Simulation summary

compound & symmetry & case & method & calculated band-gap energy [eV] & expt. \\
\hline
trigonal K$_{2}$ThCl$_{6}$ & P$\bar{3}$ & - & DD-r²SCANH with spin-orbit coupling & 7.93 & - \\
orthorhombic Li$_{4}$IrO$_{4}$ & Pmmm & - & DFT-HSE06 & 1.44 & - \\
Li2MgTiO4 & P4122 & - & DD-r²SCANH & 6.11 & - \\
monoclinic As$_{2}$SeS$_{2}$ & Cc & - & DFT-HSE06 & 1.94 & As2SeS2 (amorphous): optical gap 1.79 eV (298 K, photon energy where absorption coefficient is about 8 cm-1, optical transmission) \\
orthorhombic Li$_{2}$Rh$_{3}$B$_{2}$ & Pbam & - & DFT-PBE & 0.00 & - \\
CsLu2F7 & Cmmm & - & DFT-HSE06 & 8.78 & - \\
cubic IrSn & Pm$\bar{3}$m & - & DFT-PBE & 0.00 & - \\
scheelite-type calcium selenate & - & - & DFT-HSE06 & 5.90 & - \\
tetragonal NaBaAs & P4/nmm & - & DD-r²SCANH with spin-orbit coupling & 1.16 & - \\
rhombohedral LiSb(BO$_{3}$)$_{2}$ & R$\bar{3}$ & - & DFT-PBEsol & 3.72 & - \\
orthorhombic cesium strontium chloride (CsSrCl$_{3}$) & Cmcm & start: r²SCAN & GW (G0W0@r²SCAN) & 8.54 & - \\
hexagonal LiLa$_{3}$SnS$_{7}$ & P6$_{3}$ & - & r²SCANh & 3.14 & band gap 2.4 eV (hexagonal) \\